Computed values

With r2SCAN, we obtain for an O atom (bonded to 2 In and 1 Ga; 3.10 Å from the defect) at an O vacancy holding one H (charge -1; as H on metal; the missing O was bonded to 3 In and 1 Zn; nearest metals Zn at 2.1 Å, In at 2.3 Å, In at 2.5 Å, In at 2.5 Å and In at 2.8 Å) in low-density amorphous InGaZnO4 (5.53 g/cm³) (remark: not checked against measurements; a learned potential made the glass; it may ionize in a larger cell; metals trap two of the electrons, and in HSE06 such forms are almost never as stable as charge +1; without the cell's charged background, about 0.2 eV higher per unit of positive charge; with the core hole its sign may differ) an initial-state ΔBE(O 1s) vs. the O mean in the defect-free film of 0.10 eV and a defect-induced initial-state shift in the O 1s binding energy of the same atom of -0.17 eV.
Calculations on an O atom (bonded to 1 In, 2 Ga and 1 Zn; to 1 In, 1 Ga and 2 Zn without the defect; 3.72 Å from the defect) at an O vacancy (charge +2; the missing O was bonded to 2 Ga and 1 Zn; nearest metals Ga at 2.0 Å, Zn at 2.5 Å, Zn at 3.1 Å, Ga at 3.2 Å and Zn at 3.4 Å) in amorphous oxide with a metal composition of In:Ga:Zn = 1:3:6 with r2SCAN (remark: not checked against measurements; a learned potential made the glass; includes a lasting rearrangement of the glass; without the cell's charged background, about 0.2 eV higher per unit of positive charge; with the core hole its sign may differ) yield an initial-state ΔBE(O 1s) vs. the O mean in the defect-free film of -0.05 eV and a defect-induced initial-state shift in the O 1s binding energy of the same atom of 0.05 eV.
With r2SCAN, we obtain for an O atom (bonded to 1 In and 3 Zn; 3.40 Å from the defect) at an O vacancy holding two H (charge +2; as one H on metal and a hydroxyl; the missing O was bonded to 1 In and 2 Zn; nearest metals Zn at 1.9 Å, Zn at 2.0 Å, In at 2.2 Å, Zn at 2.7 Å and Zn at 3.1 Å) in amorphous oxide with a metal composition of In:Ga:Zn = 5:1:6 (remark: not checked against measurements; a learned potential made the glass; without the cell's charged background, about 0.2 eV higher per unit of positive charge; with the core hole its sign may differ) an initial-state ΔBE(O 1s) vs. the O mean in the defect-free film of -0.32 eV and a defect-induced initial-state shift in the O 1s binding energy of the same atom of -0.10 eV.
With r2SCAN, we obtain for an O atom (neighbours Ga at 1.95 Å (which has 4 O), Zn at 2.09 Å (5 O), In at 2.20 Å (5 O), In at 2.23 Å (6 O); 2.53 Å from the defect) at an O vacancy holding one H (charge +1; as H on metal; the missing O was bonded to 1 In, 1 Ga and 1 Zn; nearest metals Ga at 1.8 Å, In at 2.1 Å, Zn at 2.3 Å, Ga at 3.1 Å and In at 3.7 Å) in amorphous oxide with a metal composition of In:Ga:Zn = 3:2:1 (remark: not checked against measurements; a learned potential made the glass; without the cell's charged background, about 0.2 eV higher per unit of positive charge; with the core hole its sign may differ) an initial-state ΔBE(O 1s) vs. the O mean in the defect-free film of 0.53 eV and a defect-induced initial-state shift in the O 1s binding energy of the same atom of 0.50 eV.
Calculations on an O atom (bonded to 2 In and 1 Zn; 3.75 Å from the defect) at an O vacancy holding two H (charge +2; as one H on metal and a hydroxyl; the missing O was bonded to 4 In; nearest metals In at 2.2 Å, In at 2.2 Å, In at 2.5 Å, Zn at 3.0 Å and In at 3.1 Å) in amorphous oxide with a metal composition of In:Ga:Zn = 2:1:3 with r2SCAN (remark: not checked against measurements; a learned potential made the glass; includes a lasting rearrangement of the glass; without the cell's charged background, about 0.2 eV higher per unit of positive charge; with the core hole its sign may differ) yield an initial-state ΔBE(O 1s) vs. the O mean in the defect-free film of -0.31 eV and a defect-induced initial-state shift in the O 1s binding energy of the same atom of 0.20 eV.
Calculations on an O atom (bonded to 2 Ga; to 3 Ga without the defect; 2.95 Å from the defect) at an O vacancy holding two H (charge +2; as one H on metal and a hydroxyl; the missing O was bonded to 3 Ga; nearest metals Ga at 1.7 Å, Ga at 2.1 Å, Ga at 2.9 Å, Ga at 3.3 Å and Ga at 3.4 Å) in Ga2O3 in the amorphous state with r2SCAN (remark: not checked against measurements; a learned potential made the glass; without the cell's charged background, about 0.2 eV higher per unit of positive charge; with the core hole its sign may differ) yield an initial-state ΔBE(O 1s) vs. the O mean in the defect-free film of -0.85 eV and a defect-induced initial-state shift in the O 1s binding energy of the same atom of -0.71 eV.
Calculations on an O atom (bonded to 3 In and 1 Ga; 3.12 Å from the defect) at two interstitial H from a split H2 (charge 0; as one H on metal and a hydroxyl; the metals nearest to either H are In at 1.7 Å, Zn at 2.5 Å, Ga at 2.6 Å, In at 2.6 Å and Ga at 3.0 Å) in amorphous In-Ga-Zn oxide (In:Ga:Zn = 2:1:1) with r2SCAN (remark: not checked against measurements; a learned potential made the glass; the structure isn't a minimum in HSE06; with the core hole its sign may differ) yield an initial-state ΔBE(O 1s) vs. the O mean in the defect-free film of 0.23 eV and a defect-induced initial-state shift in the O 1s binding energy of the same atom of -0.05 eV.
Calculations on an O atom (bonded to 1 In and 3 Zn; 2.81 Å from the defect) at interstitial H (charge -1; as H on metal; nearest metals Zn at 1.6 Å, Zn at 1.8 Å, Zn at 2.2 Å, Zn at 3.3 Å and Zn at 3.3 Å) in amorphous In-Zn oxide (In:Zn = 1:5) with r2SCAN (remark: not checked against measurements; a learned potential made the glass; usually not the lowest form at this charge; includes a lasting rearrangement of the glass; without the cell's charged background, about 0.2 eV higher per unit of positive charge; with the core hole its sign may differ) yield an initial-state ΔBE(O 1s) vs. the O mean in the defect-free film of -0.25 eV and a defect-induced initial-state shift in the O 1s binding energy of the same atom of -0.27 eV.
Calculations on an O atom (bonded to 1 In and 3 Zn; to 1 In and 2 Zn without the defect; 2.84 Å from the defect) at an O vacancy holding two H (charge 0; as two H on metals; the missing O was bonded to 2 In and 1 Zn; nearest metals Zn at 1.8 Å, In at 1.9 Å, In at 2.4 Å, In at 3.1 Å and Zn at 3.6 Å) in non-crystalline In-Zn oxide of metal composition In:Zn = 1:2 with r2SCAN (remark: not checked against measurements; a learned potential made the glass; with the core hole its sign may differ) yield an initial-state ΔBE(O 1s) vs. the O mean in the defect-free film of -0.39 eV and a defect-induced initial-state shift in the O 1s binding energy of the same atom of -0.03 eV.
With r2SCAN, we obtain for an O atom (bonded to 2 Ga and 1 Zn; 3.27 Å from the defect) at an O vacancy (charge +2; the missing O was bonded to 2 Ga and 1 Zn; nearest metals Ga at 2.0 Å, Ga at 2.4 Å, Zn at 2.9 Å, Ga at 3.0 Å and Zn at 3.7 Å) in non-crystalline Ga-Zn oxide of metal composition Ga:Zn = 2:1 (remark: not checked against measurements; a learned potential made the glass; includes a lasting rearrangement of the glass; without the cell's charged background, about 0.2 eV higher per unit of positive charge; with the core hole its sign may differ) an initial-state ΔBE(O 1s) vs. the O mean in the defect-free film of -0.09 eV and a defect-induced initial-state shift in the O 1s binding energy of the same atom of -0.06 eV.
Calculations on an O atom (bonded to 1 In, 1 Ga and 1 Zn; 3.72 Å from the defect) at an O vacancy holding one H (charge +1; as H on metal; the missing O was bonded to 1 In and 2 Ga; nearest metals Ga at 1.6 Å, Ga at 2.8 Å, In at 2.8 Å, In at 2.9 Å and Zn at 3.2 Å) in amorphous oxide with a metal composition of In:Ga:Zn = 1:2:1 with r2SCAN (remark: not checked against measurements; a learned potential made the glass; without the cell's charged background, about 0.2 eV higher per unit of positive charge; with the core hole its sign may differ) yield an initial-state ΔBE(O 1s) vs. the O mean in the defect-free film of -0.20 eV and a defect-induced initial-state shift in the O 1s binding energy of the same atom of -0.01 eV.
With r2SCAN, we obtain for an O atom (bonded to 1 In and 2 Ga; 3.74 Å from the defect) at interstitial H (charge +1; as a hydroxyl; nearest metals In at 2.5 Å, In at 2.6 Å, In at 2.8 Å, In at 2.9 Å and Ga at 3.1 Å) in amorphous In-Ga-Zn oxide (In:Ga:Zn = 2:3:1) (remark: not checked against measurements; a learned potential made the glass; without the cell's charged background, about 0.2 eV higher per unit of positive charge; with the core hole its sign may differ) an initial-state ΔBE(O 1s) vs. the O mean in the defect-free film of -0.18 eV and a defect-induced initial-state shift in the O 1s binding energy of the same atom of 0.17 eV.
Calculations on an O atom (bonded to 1 In and 2 Ga; 3.22 Å from the defect) at an O vacancy with one H 2.1 Å away (charge -1; as H on metal; the missing O was bonded to 3 Ga; the metals nearest to the vacant site are Ga at 1.7 Å, In at 1.7 Å, Ga at 2.7 Å, Ga at 3.3 Å and Ga at 3.4 Å) in amorphous In-Ga oxide (In:Ga = 1:1) with r2SCAN (remark: not checked against measurements; a learned potential made the glass; metals trap two of the electrons, and in HSE06 such forms are almost never as stable as charge +1; includes a lasting rearrangement of the glass; without the cell's charged background, about 0.2 eV higher per unit of positive charge; with the core hole its sign may differ) yield an initial-state ΔBE(O 1s) vs. the O mean in the defect-free film of 0.10 eV and a defect-induced initial-state shift in the O 1s binding energy of the same atom of -0.05 eV.
With r2SCAN, we obtain for an O atom (bonded to 3 Ga and 1 Zn; 3.03 Å from the defect) at interstitial H (charge -1; as H on metal; nearest metals In at 1.8 Å, In at 3.0 Å, Ga at 3.1 Å, Ga at 3.2 Å and Ga at 3.2 Å) in amorphous oxide with a metal composition of In:Ga:Zn = 1:4:1 (remark: not checked against measurements; a learned potential made the glass; usually not the lowest form at this charge; includes a lasting rearrangement of the glass; without the cell's charged background, about 0.2 eV higher per unit of positive charge; with the core hole its sign may differ) an initial-state ΔBE(O 1s) vs. the O mean in the defect-free film of -0.06 eV and a defect-induced initial-state shift in the O 1s binding energy of the same atom of 0.05 eV.
With r2SCAN, we obtain for an O atom (of a hydroxyl; neighbours Ga at 2.05 Å (which has 6 O), In at 2.15 Å (6 O); H at 0.973 Å; 0.97 Å from the defect) at interstitial H (charge +1; as a hydroxyl; nearest metals Ga at 2.2 Å, In at 2.6 Å, In at 3.0 Å, Ga at 3.1 Å and In at 3.2 Å) in non-crystalline In-Ga oxide of metal composition In:Ga = 3:1 (remark: not checked against measurements; a learned potential made the glass; without the cell's charged background, about 0.2 eV higher per unit of positive charge; with the core hole its sign may differ) an initial-state ΔBE(O 1s) vs. the O mean in the defect-free film of 0.66 eV and a defect-induced initial-state shift in the O 1s binding energy of the same atom of 1.18 eV.
Calculations on an O atom (neighbours Ga at 1.94 Å (which has 4 O), Ga at 1.97 Å (5 O), Ga at 2.07 Å (5 O); 2.23 Å from the defect) at an O vacancy holding one H (charge +1; as H on metal; the missing O was bonded to 3 Ga; nearest metals Ga at 1.8 Å, Ga at 1.8 Å, Ga at 2.0 Å, Zn at 2.9 Å and Ga at 3.0 Å) in non-crystalline Ga-Zn oxide of metal composition Ga:Zn = 5:1 with r2SCAN (remark: not checked against measurements; a learned potential made the glass; without the cell's charged background, about 0.2 eV higher per unit of positive charge; with the core hole its sign may differ) yield an initial-state ΔBE(O 1s) vs. the O mean in the defect-free film of 0.22 eV and a defect-induced initial-state shift in the O 1s binding energy of the same atom of 0.49 eV.